formula & symmetry & theory & result \\
\hline
VMnIrGa & I-4m2 & DFT-r2SCAN & Mn quadrupolar coupling constant C$_Q$ (absolute value) 3.70 MHz; highest pure quadrupole resonance frequency of manganese 1.11 MHz; principal component of the electric field gradient at the iridium site -0.16 ×10²¹ V/m²; Ir quadrupolar asymmetry parameter η$_Q$ 0.00; Ir quadrupolar coupling constant C$_Q$ (absolute value) 3.23 MHz; highest pure quadrupole resonance frequency of iridium 1.62 MHz \\
HgMnTe$_2$ & R3m & r2SCAN+rVV10 & Mn quadrupolar coupling constant C$_Q$ (absolute value) 0.615 MHz; highest pure quadrupole resonance frequency of manganese 0.184 MHz \\
SrIr$_4$Ga$_2$Ge$_4$ & I-42m & DFT-r2SCAN & Ir quadrupolar coupling constant C$_Q$ (absolute value) 294 MHz; highest pure quadrupole resonance frequency of iridium 148 MHz \\
Pd$_3$Au$_3$Al$_2$ & P-62m & DFT-r2SCAN & Au quadrupolar coupling constant C$_Q$ (absolute value) 113 MHz; highest pure quadrupole resonance frequency of gold 57.6 MHz \\
Co$_2$Ni$_3$Ir & Cmmm & DFT-r2SCAN & Ir quadrupolar coupling constant C$_Q$ (absolute value) 43.4 MHz; highest pure quadrupole resonance frequency of iridium 21.7 MHz \\
Ba$_3$Sr$_3$AgZn$_2$ & P-62m & DFT-r2SCAN & Sr quadrupolar coupling constant C$_Q$ (absolute value) 13.6 MHz; highest pure quadrupole resonance frequency of strontium 2.22 MHz; principal component of the electric field gradient at the silver site -3.50 ×10²¹ V/m²; Ag quadrupolar asymmetry parameter η$_Q$ 0.02; principal component of the electric field gradient at the zinc site -1.85 ×10²¹ V/m²; Zn quadrupolar asymmetry parameter η$_Q$ 0.04 \\
Cu$_4$Au$_4$Sn & I4/m & DFT-r2SCAN & Au quadrupolar coupling constant C$_Q$ (absolute value) 77.8 MHz; highest pure quadrupole resonance frequency of gold 44.4 MHz \\
NaBa$_3$Ir$_2$O$_9$ & P6$_3$/mmc & DFT-r2SCAN & Ir quadrupolar coupling constant C$_Q$ (absolute value) 291 MHz; highest pure quadrupole resonance frequency of iridium 146 MHz \\
NiAuF & Cmc2$_1$ & DFT-r2SCAN & Au quadrupolar coupling constant C$_Q$ (absolute value) 451 MHz; highest pure quadrupole resonance frequency of gold 233 MHz \\
SrIr$_4$In$_2$Ge$_4$ & I-42m & DFT-r2SCAN & Ir quadrupolar coupling constant C$_Q$ (absolute value) 317 MHz; highest pure quadrupole resonance frequency of iridium 159 MHz \\
Hf$_2$IrSi$_2$ & Immm & DFT-r2SCAN & Ir quadrupolar coupling constant C$_Q$ (absolute value) 218 MHz; highest pure quadrupole resonance frequency of iridium 109 MHz; principal component of the electric field gradient at the silicon site 2.50 ×10²¹ V/m²; Si quadrupolar asymmetry parameter η$_Q$ 0.46 \\
La$_2$Pt$_{15}$Au$_2$ & R-3m & DFT-r2SCAN & Au quadrupolar coupling constant C$_Q$ (absolute value) 200 MHz; highest pure quadrupole resonance frequency of gold 99.8 MHz \\
NbIrP & P-62m & DFT-r2SCAN & Ir quadrupolar coupling constant C$_Q$ (absolute value) 282 MHz; highest pure quadrupole resonance frequency of iridium 142 MHz \\
BaAu$_2$Bi$_2$ & I4/mmm & r2SCAN+rVV10 & Au quadrupolar coupling constant C$_Q$ (absolute value) 324 MHz; highest pure quadrupole resonance frequency of gold 162 MHz \\
NiIrAsO$_6$ & P-31c & r2SCAN+U & Ir quadrupolar coupling constant C$_Q$ (absolute value) 76.2 MHz; highest pure quadrupole resonance frequency of iridium 38.1 MHz \\
La2Ru4IrB4 & Fmmm & DFT-r2SCAN & Ir quadrupolar coupling constant C$_Q$ (absolute value) 415 MHz; highest pure quadrupole resonance frequency of iridium 236 MHz; B quadrupolar asymmetry parameter η$_Q$ 0.28 \\
V$_2$CuAu & P4mm & DFT-r2SCAN & Au quadrupolar coupling constant C$_Q$ (absolute value) 187 MHz; highest pure quadrupole resonance frequency of gold 93.5 MHz \\
NiPtIrO6 & P-31c & r2SCAN+U & Ir quadrupolar coupling constant C$_Q$ (absolute value) 145 MHz; highest pure quadrupole resonance frequency of iridium 72.7 MHz \\
HgIn$_2$HfBr$_6$ & P1 & r2SCAN+rVV10 & Hf quadrupolar coupling constant C$_Q$ (absolute value) 312 MHz; highest pure quadrupole resonance frequency of hafnium 64.3 MHz \\
SrIrSiO$_6$ & P312 & DFT-r2SCAN & Ir quadrupolar coupling constant C$_Q$ (absolute value) 172 MHz; highest pure quadrupole resonance frequency of iridium 86.1 MHz; principal component of the electric field gradient at the silicon site 0.38 ×10²¹ V/m²; Si quadrupolar asymmetry parameter η$_Q$ 0.12 \\
Zr$_2$Ir$_2$Au & P4/mbm & DFT-r2SCAN & Ir quadrupolar coupling constant C$_Q$ (absolute value) 264 MHz; highest pure quadrupole resonance frequency of iridium 133 MHz; principal component of the electric field gradient at the gold site 28.1 ×10²¹ V/m²; Au quadrupolar asymmetry parameter η$_Q$ 0.00; Au quadrupolar coupling constant C$_Q$ (absolute value) 371 MHz; highest pure quadrupole resonance frequency of gold 186 MHz \\
La$_4$NiIr & C2/m & DFT-r2SCAN & Ir quadrupolar coupling constant C$_Q$ (absolute value) 175 MHz; highest pure quadrupole resonance frequency of iridium 89.0 MHz \\
BaAu$_2$SbSe$_4$ & I222 & r2SCAN+rVV10 & Au quadrupolar coupling constant C$_Q$ (absolute value) 518 MHz; highest pure quadrupole resonance frequency of gold 260 MHz \\
La$_2$Ir$_2$Al & Cmce & DFT-r2SCAN & Ir quadrupolar coupling constant C$_Q$ (absolute value) 536 MHz; highest pure quadrupole resonance frequency of iridium 270 MHz \\